DFT results

According to HSE06+SOC, AgBiSeS (P63mc, no. 186) has an intrinsic Seebeck coefficient at 600 K of -489 μV K⁻¹ and an intrinsic Seebeck coefficient at 900 K of -304 μV K⁻¹.
At the HSE06+SOC level, In4As3P (Pmm2, no. 25) shows an intrinsic Seebeck coefficient at 600 K of -391 μV K⁻¹ and an intrinsic Seebeck coefficient at 900 K of -250 μV K⁻¹.
At the r2SCAN+SOC level, AuGeAs (C2, no. 5) (remark: The undoped crystal's own electrons and holes change the coefficient by 10 μV/K or more up to 10¹⁹ per cm³ at 600 K and up to 10²⁰ at 900 K, and the second set's often at heavier doping and lower temperature too. Those values hang on the gap, and on giving electrons and holes the same relaxation time. r2SCAN usually makes a gap too narrow. HSE06 gives these bands a gap of 0.46 eV) shows an intrinsic thermopower along the third most conductive direction at 300 K of -417 μV K⁻¹, an intrinsic thermopower along the third most conductive direction at 600 K of -236 μV K⁻¹ and an intrinsic thermopower along the third most conductive direction at 900 K of -140 μV K⁻¹.
According to r2SCAN+SOC, Pb3SnTe4 (Pm-3m, no. 221) (remark: The undoped crystal's own electrons and holes change the coefficient by 10 μV/K or more up to 10¹⁹ per cm³ at 300 K, up to 10²⁰ at 600 K and up to 10²⁰ at 900 K, and the second set's often at heavier doping and lower temperature too. Those values, of which some even have their sign reversed, hang on the overlap, and on giving electrons and holes the same relaxation time. r2SCAN can close a real gap. HSE06 gives these bands no gap) has an intrinsic Seebeck coefficient at 300 K of 2 μV K⁻¹, an intrinsic Seebeck coefficient at 600 K of -31 μV K⁻¹ and an intrinsic Seebeck coefficient at 900 K of -26 μV K⁻¹.
At the r2SCAN+SOC level, Sc3RhC4 (C2/m, no. 12) (remark: The undoped crystal's own electrons and holes change the coefficient by 10 μV/K or more up to 10²¹ per cm³ at 300 K, up to 10²¹ at 600 K and up to 10²¹ at 900 K, and the second set's often at heavier doping and lower temperature too. Those values hang on the overlap, and on giving electrons and holes the same relaxation time. r2SCAN can close a real gap) shows an intrinsic thermopower along the third most conductive direction at 300 K of 2 μV K⁻¹, an intrinsic thermopower along the third most conductive direction at 600 K of 10 μV K⁻¹ and an intrinsic thermopower along the third most conductive direction at 900 K of 20 μV K⁻¹.
At the r2SCAN+SOC level, Ag2SnSeS2 (Cmc21) (remark: The undoped crystal's own electrons and holes change the coefficient by 10 μV/K or more up to 10¹⁹ per cm³ at 600 K and up to 10²⁰ at 900 K, and the second set's often at heavier doping and lower temperature too. Those values, of which some even have their sign reversed, hang on the gap, and on giving electrons and holes the same relaxation time. r2SCAN usually makes a gap too narrow. HSE06 gives these bands a gap of 1.04 eV) shows a Seebeck coefficient along a at zero doping and T = 300 K of -690 μV K⁻¹, a Seebeck coefficient along a at zero doping and T = 600 K of -343 μV K⁻¹, a Seebeck coefficient along a at zero doping and T = 900 K of -238 μV K⁻¹, a thermopower S (undoped, b direction, 300 K) of -595 μV K⁻¹, a thermopower S (undoped, b direction, 600 K) of -273 μV K⁻¹ and a thermopower S (undoped, b direction, 900 K) of -177 μV K⁻¹.
According to r2SCAN+SOC, CuScZrS4 (Imma, no. 74) (remark: The undoped crystal's own electrons and holes change the coefficient by 10 μV/K or more up to 10¹⁹ per cm³ at 300 K, up to 10²⁰ at 600 K and up to 10²⁰ at 900 K, and the second set's often at heavier doping and lower temperature too. Those values, of which some even have their sign reversed, hang on the gap, and on giving electrons and holes the same relaxation time. r2SCAN usually makes a gap too narrow. HSE06 gives these bands a gap of 0.74 eV) has an intrinsic Seebeck coefficient at 300 K of -69 μV K⁻¹, an intrinsic Seebeck coefficient at 600 K of -22 μV K⁻¹ and an intrinsic Seebeck coefficient at 900 K of -13 μV K⁻¹.
According to HSE06+SOC, B2 RhGa (Pm-3m, no. 221) has an intrinsic Seebeck coefficient at 300 K of -3 μV K⁻¹, an intrinsic Seebeck coefficient at 600 K of -6 μV K⁻¹ and an intrinsic Seebeck coefficient at 900 K of -9 μV K⁻¹.